Simulation summary

## bimolecular oxidative-addition reaction between RhH(PF₃)₃(g) and HCl(g) producing RhH₂Cl(PF₃)₃(g)
transition-state theory with Eckart tunneling on ωB97M-V//ωB97X-D3(BJ) results
remark: this method missed its lab check on rates; may be far slower at low pressure
base-10 logarithm of the high-pressure-limit probability of reaction per collision at 100 °C: -7.2
base-10 logarithm of the high-pressure-limit probability of reaction per collision at 200 °C: -6.6
base-10 logarithm of the high-pressure-limit probability of reaction per collision at 300 °C: -6.2
base-10 logarithm of the high-pressure-limit probability of reaction per collision at 400 °C: -5.9

## protolytic cleavage of a ligand from SnCl₄ by HN(CH₃)₂ yielding Sn(N(CH₃)₂)Cl₃ and HCl in the gas phase
transition-state theory with Eckart tunneling on ωB97M-V//ωB97X-D3(BJ) results
remark: this method missed its lab check on rates
base-10 logarithm of the high-pressure-limit probability of reaction per collision at 100 °C: -10.3
base-10 logarithm of the high-pressure-limit probability of reaction per collision at 200 °C: -9.2
base-10 logarithm of the high-pressure-limit probability of reaction per collision at 300 °C: -8.5
base-10 logarithm of the high-pressure-limit probability of reaction per collision at 400 °C: -8.0

## the gas-phase ligand exchange Mo(CH2CHCH2)Cp(CO)2 + AlI3 → MoCpI(CO)2 + Al(CH2CHCH2)I2
transition-state theory with Eckart tunneling on ωB97M-V//ωB97X-D3(BJ) results
remark: not checked against measurements
base-10 logarithm of the high-pressure-limit probability of reaction per collision at 100 °C: -14.1
base-10 logarithm of the high-pressure-limit probability of reaction per collision at 200 °C: -10.8
base-10 logarithm of the high-pressure-limit probability of reaction per collision at 300 °C: -9.6
base-10 logarithm of the high-pressure-limit probability of reaction per collision at 400 °C: -9.1

## homogeneous gas-phase protolytic reaction between TiCl₄ and CH₃CH₂OH producing Ti(CH₃CH₂O)Cl₃ and HCl
transition-state theory with Eckart tunneling on ωB97M-V//ωB97X-D3(BJ) results
remark: this method missed its lab check on rates
base-10 logarithm of the high-pressure-limit probability of reaction per collision at 100 °C: -7.0
base-10 logarithm of the high-pressure-limit probability of reaction per collision at 200 °C: -6.6
base-10 logarithm of the high-pressure-limit probability of reaction per collision at 300 °C: -6.4
base-10 logarithm of the high-pressure-limit probability of reaction per collision at 400 °C: -6.1

## gas-phase ligand exchange Ir(acac)(cod) + AlCl3 → Ir(cod)Cl + Al(acac)Cl2, acac: acetylacetonate, cod: 1,5-cyclooctadiene
transition-state theory with Eckart tunneling on ωB97M-V//ωB97X-D3(BJ) results
remark: not checked against measurements; a lower saddle may exist; overstated, as the saddle lies below the reactants
base-10 logarithm of the high-pressure-limit probability of reaction per collision at 100 °C: -2.9
base-10 logarithm of the high-pressure-limit probability of reaction per collision at 200 °C: -3.6
base-10 logarithm of the high-pressure-limit probability of reaction per collision at 300 °C: -4.0
base-10 logarithm of the high-pressure-limit probability of reaction per collision at 400 °C: -4.3

## gas-phase abstraction reaction of H atoms with Ta(CH₃)₃Cl₂ to give Ta(CH₂)(CH₃)₂Cl₂ and H₂
transition-state theory with Eckart tunneling on ωB97M-V//ωB97X-D3(BJ) results
remark: not checked against measurements
base-10 logarithm of the high-pressure-limit probability of reaction per collision at 100 °C: -5.1
base-10 logarithm of the high-pressure-limit probability of reaction per collision at 200 °C: -4.4
base-10 logarithm of the high-pressure-limit probability of reaction per collision at 300 °C: -3.9
base-10 logarithm of the high-pressure-limit probability of reaction per collision at 400 °C: -3.5

## the gas-phase ligand exchange Ir(CH3)3F3 + Al(CH3)3 → Ir(CH3)4F2 + Al(CH3)2F
transition-state theory with Eckart tunneling on ωB97M-V//ωB97X-D3(BJ) results
remark: not checked against measurements; part of the path wasn't followed, so the barrier may be higher; overstated, as the saddle lies below the reactants; the pair may be trapped as a complex; strong spin-orbit coupling is left out
base-10 logarithm of the high-pressure-limit probability of reaction per collision at 100 °C: 0.0
base-10 logarithm of the high-pressure-limit probability of reaction per collision at 200 °C: 0.0
base-10 logarithm of the high-pressure-limit probability of reaction per collision at 300 °C: -0.5
base-10 logarithm of the high-pressure-limit probability of reaction per collision at 400 °C: -1.3

## homogeneous gas-phase protolytic reaction between AlH(CH₃)₂ and PH₃ producing Al(CH₃)₂(PH₂) and H₂
transition-state theory with Eckart tunneling on ωB97M-V//ωB97X-D3(BJ) results
remark: this method missed its lab check on rates
base-10 logarithm of the high-pressure-limit probability of reaction per collision at 100 °C: -14.2
base-10 logarithm of the high-pressure-limit probability of reaction per collision at 200 °C: -12.2
base-10 logarithm of the high-pressure-limit probability of reaction per collision at 300 °C: -10.8
base-10 logarithm of the high-pressure-limit probability of reaction per collision at 400 °C: -9.8

## gas-phase protolysis Cu(dmap)2 + CH3CH(CH3)OH → Cu(CH3CH(CH3)O)(dmap) + Hdmap, Hdmap: 1-dimethylamino-2-propanol, dmap: 1-dimethylamino-2-propoxide
transition-state theory with Eckart tunneling on ωB97M-V//ωB97X-D3(BJ) results
remark: this method missed its lab check on rates; in ωB97M-V at 300 °C it's limited by the products' separation, so only an upper bound; overstated, as the saddle lies below the reactants
base-10 logarithm of the high-pressure-limit probability of reaction per collision at 100 °C: -10.7
base-10 logarithm of the high-pressure-limit probability of reaction per collision at 200 °C: -8.2
base-10 logarithm of the high-pressure-limit probability of reaction per collision at 300 °C: -6.7
base-10 logarithm of the high-pressure-limit probability of reaction per collision at 400 °C: -6.3

## the gas-phase abstraction Co(Me-amd)2 + H → Co(CH3NC(CH3)NCH2)(Me-amd) + H2, Me-amd: N,N'-dimethylacetamidinate
transition-state theory with Eckart tunneling on ωB97M-V//ωB97X-D3(BJ) results
remark: not checked against measurements; spin-contaminated; part of the path wasn't followed, so the barrier may be higher; overstated, as the saddle lies below the reactants
base-10 logarithm of the high-pressure-limit probability of reaction per collision at 100 °C: -2.5
base-10 logarithm of the high-pressure-limit probability of reaction per collision at 200 °C: -2.6
base-10 logarithm of the high-pressure-limit probability of reaction per collision at 300 °C: -2.7
base-10 logarithm of the high-pressure-limit probability of reaction per collision at 400 °C: -2.8

## bimolecular oxidative-addition reaction between RhH(CO)₃(g) and Cl₂(g) producing RhHCl₂(CO)₃(g)
transition-state theory with Eckart tunneling on ωB97M-V//ωB97X-D3(BJ) results
remark: this method missed its lab check on rates; spin-contaminated; may be far slower at low pressure
base-10 logarithm of the high-pressure-limit probability of reaction per collision at 100 °C: -15.0
base-10 logarithm of the high-pressure-limit probability of reaction per collision at 200 °C: -13.0
base-10 logarithm of the high-pressure-limit probability of reaction per collision at 300 °C: -11.6
base-10 logarithm of the high-pressure-limit probability of reaction per collision at 400 °C: -10.5

## the gas-phase ligand exchange Si(OCH3)4 + Zn(C2H5)2 → Si(CH2CH3)(OCH3)3 + Zn(C2H5)(CH3O)
transition-state theory with Eckart tunneling on ωB97M-V//ωB97X-D3(BJ) results
remark: not checked against measurements
base-10 logarithm of the high-pressure-limit probability of reaction per collision at 100 °C: -18.2
base-10 logarithm of the high-pressure-limit probability of reaction per collision at 200 °C: -15.9
base-10 logarithm of the high-pressure-limit probability of reaction per collision at 300 °C: -14.4
base-10 logarithm of the high-pressure-limit probability of reaction per collision at 400 °C: -13.3

## gas-phase oxidative addition Rh(EtCp) + CH4 → RhH(EtCp)(CH3)
transition-state theory with Eckart tunneling on ωB97M-V//ωB97X-D3(BJ) results
remark: this method missed its lab check on rates; needs a change of spin, so may be far slower; may be far slower at low pressure; a path in another spin may be far faster
log10 of the per-collision reaction probability for the singlet pathway at 100 °C in the high-pressure limit: -5.8
log10 of the per-collision reaction probability for the singlet pathway at 200 °C in the high-pressure limit: -5.5
log10 of the per-collision reaction probability for the singlet pathway at 300 °C in the high-pressure limit: -5.3
log10 of the per-collision reaction probability for the singlet pathway at 400 °C in the high-pressure limit: -5.2

## vapor-phase conversion of NbF₅ and SiCl(CH₃)₃ into NbClF₄ and SiF(CH₃)₃ by exchange of ligands
transition-state theory with Eckart tunneling on ωB97M-V//ωB97X-D3(BJ) results
remark: not checked against measurements
base-10 logarithm of the high-pressure-limit probability of reaction per collision at 100 °C: -10.6
base-10 logarithm of the high-pressure-limit probability of reaction per collision at 200 °C: -9.5
base-10 logarithm of the high-pressure-limit probability of reaction per collision at 300 °C: -8.8
base-10 logarithm of the high-pressure-limit probability of reaction per collision at 400 °C: -8.2

## abstraction reaction Zn(CH₃)₂ + NH₂ → Zn(CH₂)(CH₃) + NH₃ in the gas phase
transition-state theory with Eckart tunneling on ωB97M-V//ωB97X-D3(BJ) results
base-10 logarithm of the high-pressure-limit probability of reaction per collision at 100 °C: -7.3
base-10 logarithm of the high-pressure-limit probability of reaction per collision at 200 °C: -6.7
base-10 logarithm of the high-pressure-limit probability of reaction per collision at 300 °C: -6.2
base-10 logarithm of the high-pressure-limit probability of reaction per collision at 400 °C: -5.7

## homogeneous gas-phase protolytic reaction between W(NH₂)₃Cl₃ and NH₃ producing W(NH₂)₄Cl₂ and HCl
transition-state theory with Eckart tunneling on ωB97M-V//ωB97X-D3(BJ) (ωB97X-V for some structures) results
remark: this method missed its lab check on rates
base-10 logarithm of the high-pressure-limit probability of reaction per collision at 100 °C: -7.7
base-10 logarithm of the high-pressure-limit probability of reaction per collision at 200 °C: -6.9
base-10 logarithm of the high-pressure-limit probability of reaction per collision at 300 °C: -6.4
base-10 logarithm of the high-pressure-limit probability of reaction per collision at 400 °C: -6.1